Crystal & System & Theory & Remark & Result \\
\hline
pair of neutral Zr and Cs atoms in vacuum & head-on approach along the lowest potential curve found, at the stated c.m. energy & scalar-relativistic r2SCAN & not checked against measurements & distance of closest approach (at 300 eV) 0.979 Å; distance of closest approach (at 1000 eV) 0.709 Å; distance of closest approach (at 3000 eV) 0.506 Å \\
pair of neutral S and Br atoms in vacuum & head-on approach along the lowest potential curve found, at the stated c.m. energy & scalar-relativistic CCSD(T) & not checked against measurements & distance of closest approach (at 1000 eV) 0.520 Å \\
pair of neutral Rh and Bi atoms in vacuum & head-on approach along the lowest potential curve found, at the stated c.m. energy & scalar-relativistic MP2 & not checked against measurements; lacks spin-orbit coupling, which matters here; far from CCSD(T), as second order isn't enough & distance of closest approach (at 1 eV) 1.889 Å; distance of closest approach (at 3 eV) 1.834 Å; distance of closest approach (at 10 eV) 1.704 Å \\
pair of neutral Ca and Os atoms in vacuum & head-on approach along the lowest potential curve found, at the stated c.m. energy & scalar-relativistic PBE0 & not checked against measurements; lacks spin-orbit coupling, which matters here & distance of closest approach (at 1 eV) 1.807 Å; distance of closest approach (at 3 eV) 1.692 Å; distance of closest approach (at 10 eV) 1.507 Å; distance of closest approach (at 30 eV) 1.308 Å; distance of closest approach (at 100 eV) 1.063 Å \\
pair of neutral S and Ar atoms in vacuum & head-on approach along the lowest potential curve found, at the stated c.m. energy & scalar-relativistic LDA & not checked against measurements & distance of closest approach (at 1000 eV) 0.4384 Å; distance of closest approach (at 3000 eV) 0.2773 Å \\
pair of neutral He and O atoms in vacuum & head-on approach along the lowest potential curve found, at the stated c.m. energy & scalar-relativistic PBE0 & not checked against measurements & distance of closest approach (at 1000 eV) 0.1225 Å; distance of closest approach (at 3000 eV) 0.0556 Å \\
pair of neutral He and Fe atoms in vacuum & head-on approach along the lowest potential curve found, at the stated c.m. energy & scalar-relativistic MP2 & not checked against measurements & distance of closest approach (at 1000 eV) 0.219 Å; distance of closest approach (at 3000 eV) 0.1177 Å \\
pair of neutral Al and S atoms in vacuum & head-on approach along the lowest potential curve found, at the stated c.m. energy & scalar-relativistic PBE0 & not checked against measurements & distance of closest approach (at 1000 eV) 0.4032 Å; distance of closest approach (at 3000 eV) 0.2437 Å \\
an isolated pair of neutral O and Te atoms & lowest electronic state found, head-on collision, by centre-of-mass energy & scalar-relativistic PBE0 & not checked against measurements & distance of closest approach (at 1 eV) 1.446 Å; distance of closest approach (at 3 eV) 1.401 Å; distance of closest approach (at 10 eV) 1.297 Å; distance of closest approach (at 30 eV) 1.145 Å; distance of closest approach (at 100 eV) 0.925 Å; distance of closest approach (at 300 eV) 0.688 Å \\
pair of neutral Sr and In atoms in vacuum & head-on approach along the lowest potential curve found, at the stated c.m. energy & scalar-relativistic CCSD(T) & not checked against measurements & distance of closest approach (at 1000 eV) 0.689 Å; distance of closest approach (at 3000 eV) 0.4837 Å \\
pair of neutral Y and Ag atoms in vacuum & head-on approach along the lowest potential curve found, at the stated c.m. energy & scalar-relativistic PBE0 & not checked against measurements & distance of closest approach (at 1000 eV) 0.682 Å; distance of closest approach (at 3000 eV) 0.4808 Å \\
pair of neutral Ba and Ir atoms in vacuum & head-on approach along the lowest potential curve found, at the stated c.m. energy & scalar-relativistic MP2 & not checked against measurements; less sure, as one determinant describes the pair poorly & distance of closest approach (at 1000 eV) 0.771 Å; distance of closest approach (at 3000 eV) 0.569 Å \\
pair of neutral Mo and In atoms in vacuum & head-on approach along the lowest potential curve found, at the stated c.m. energy & scalar-relativistic Hartree-Fock & not checked against measurements & distance of closest approach (at 1000 eV) 0.701 Å; distance of closest approach (at 3000 eV) 0.4987 Å \\
pair of neutral Sc and Bi atoms in vacuum & head-on approach along the lowest potential curve found, at the stated c.m. energy & scalar-relativistic LDA & not checked against measurements; lacks spin-orbit coupling, which matters here & distance of closest approach (at 1 eV) 1.971 Å; distance of closest approach (at 3 eV) 1.891 Å; distance of closest approach (at 10 eV) 1.713 Å; distance of closest approach (at 30 eV) 1.473 Å; distance of closest approach (at 100 eV) 1.171 Å \\
pair of neutral Cl and La atoms in vacuum & head-on approach along the lowest potential curve found, at the stated c.m. energy & scalar-relativistic LDA & not checked against measurements & distance of closest approach (at 1 eV) 1.795 Å; distance of closest approach (at 3 eV) 1.740 Å; distance of closest approach (at 10 eV) 1.607 Å; distance of closest approach (at 30 eV) 1.404 Å; distance of closest approach (at 100 eV) 1.124 Å; distance of closest approach (at 300 eV) 0.845 Å \\
pair of neutral Na and V atoms in vacuum & head-on approach along the lowest potential curve found, at the stated c.m. energy & scalar-relativistic CCSD(T) & not checked against measurements; less sure, as one determinant describes the pair poorly & distance of closest approach (at 1 eV) 1.989 Å; distance of closest approach (at 3 eV) 1.731 Å \\
an isolated pair of neutral Li and Mo atoms & lowest electronic state found, head-on collision, by centre-of-mass energy & scalar-relativistic PBE0 & not checked against measurements & distance of closest approach (at 1000 eV) 0.3164 Å; distance of closest approach (at 3000 eV) 0.1823 Å \\
pair of neutral Li and Si atoms in vacuum & head-on approach along the lowest potential curve found, at the stated c.m. energy & scalar-relativistic r2SCAN & not checked against measurements & distance of closest approach (at 1 eV) 1.614 Å; distance of closest approach (at 3 eV) 1.471 Å; distance of closest approach (at 10 eV) 1.145 Å; distance of closest approach (at 30 eV) 0.836 Å; distance of closest approach (at 100 eV) 0.581 Å; distance of closest approach (at 300 eV) 0.3859 Å \\
pair of neutral Na and Pd atoms in vacuum & head-on approach along the lowest potential curve found, at the stated c.m. energy & scalar-relativistic CCSD(T) & not checked against measurements; less sure, as one determinant describes the pair poorly & distance of closest approach (at 300 eV) 0.720 Å \\
pair of neutral Zr and La atoms in vacuum & head-on approach along the lowest potential curve found, at the stated c.m. energy & scalar-relativistic ωB97M-V & not checked against measurements & distance of closest approach (at 1 eV) 1.966 Å; distance of closest approach (at 3 eV) 1.888 Å; distance of closest approach (at 10 eV) 1.728 Å; distance of closest approach (at 30 eV) 1.516 Å; distance of closest approach (at 100 eV) 1.238 Å; distance of closest approach (at 300 eV) 0.969 Å \\
an isolated pair of neutral H and Mg atoms & lowest electronic state found, head-on collision, by centre-of-mass energy & scalar-relativistic CCSD(T) & not checked against measurements & distance of closest approach (at 1 eV) 1.203 Å; distance of closest approach (at 3 eV) 1.081 Å; distance of closest approach (at 10 eV) 0.861 Å; distance of closest approach (at 30 eV) 0.593 Å; distance of closest approach (at 100 eV) 0.3435 Å; distance of closest approach (at 300 eV) 0.2043 Å \\
pair of neutral C and Br atoms in vacuum & head-on approach along the lowest potential curve found, at the stated c.m. energy & scalar-relativistic LDA & not checked against measurements & distance of closest approach (at 1000 eV) 0.380 Å; distance of closest approach (at 3000 eV) 0.2334 Å \\
pair of neutral Br and Cs atoms in vacuum & head-on approach along the lowest potential curve found, at the stated c.m. energy & scalar-relativistic PBE0 & not checked against measurements & distance of closest approach (at 1000 eV) 0.690 Å; distance of closest approach (at 3000 eV) 0.4839 Å \\
pair of neutral Co and Se atoms in vacuum & head-on approach along the lowest potential curve found, at the stated c.m. energy & scalar-relativistic CCSD(T) & not checked against measurements; less sure, as one determinant describes the pair poorly & distance of closest approach (at 1 eV) 1.656 Å; distance of closest approach (at 100 eV) 0.999 Å \\
pair of neutral P and Cs atoms in vacuum & head-on approach along the lowest potential curve found, at the stated c.m. energy & scalar-relativistic LDA & not checked against measurements & distance of closest approach (at 1000 eV) 0.575 Å; distance of closest approach (at 3000 eV) 0.3857 Å \\
pair of neutral Li and Re atoms in vacuum & head-on approach along the lowest potential curve found, at the stated c.m. energy & scalar-relativistic PBE0 & not checked against measurements; lacks spin-orbit coupling, which matters here & distance of closest approach (at 1 eV) 1.823 Å; distance of closest approach (at 3 eV) 1.605 Å; distance of closest approach (at 10 eV) 1.247 Å; distance of closest approach (at 30 eV) 0.991 Å; distance of closest approach (at 100 eV) 0.741 Å \\
an isolated pair of neutral Al and Re atoms & lowest electronic state found, head-on collision, by centre-of-mass energy & scalar-relativistic MP2 & not checked against measurements; lacks spin-orbit coupling, which matters here & distance of closest approach (at 1 eV) 1.941 Å; distance of closest approach (at 3 eV) 1.788 Å; distance of closest approach (at 10 eV) 1.561 Å; distance of closest approach (at 30 eV) 1.314 Å; distance of closest approach (at 100 eV) 1.032 Å \\
pair of neutral Kr and Ta atoms in vacuum & head-on approach along the lowest potential curve found, at the stated c.m. energy & scalar-relativistic MP2 & not checked against measurements; lacks spin-orbit coupling, which matters here & distance of closest approach (at 1 eV) 2.368 Å; distance of closest approach (at 3 eV) 2.077 Å; distance of closest approach (at 10 eV) 1.776 Å; distance of closest approach (at 30 eV) 1.489 Å; distance of closest approach (at 100 eV) 1.185 Å \\
pair of neutral Na and Sb atoms in vacuum & head-on approach along the lowest potential curve found, at the stated c.m. energy & scalar-relativistic ωB97M-V & not checked against measurements & distance of closest approach (at 1000 eV) 0.513 Å; distance of closest approach (at 3000 eV) 0.3434 Å \\
pair of neutral B and Nb atoms in vacuum & head-on approach along the lowest potential curve found, at the stated c.m. energy & scalar-relativistic MP2 & not checked against measurements & distance of closest approach (at 1 eV) 1.395 Å; distance of closest approach (at 3 eV) 1.336 Å; distance of closest approach (at 10 eV) 1.207 Å; distance of closest approach (at 30 eV) 1.022 Å; distance of closest approach (at 100 eV) 0.792 Å; distance of closest approach (at 300 eV) 0.577 Å \\
pair of neutral Cu and Sb atoms in vacuum & head-on approach along the lowest potential curve found, at the stated c.m. energy & scalar-relativistic PBE0 & not checked against measurements & distance of closest approach (at 1000 eV) 0.628 Å; distance of closest approach (at 3000 eV) 0.4533 Å \\
an isolated pair of neutral Cl and Mo atoms & lowest electronic state found, head-on collision, by centre-of-mass energy & scalar-relativistic CCSD(T) & not checked against measurements & distance of closest approach (at 1000 eV) 0.548 Å; distance of closest approach (at 3000 eV) 0.3746 Å \\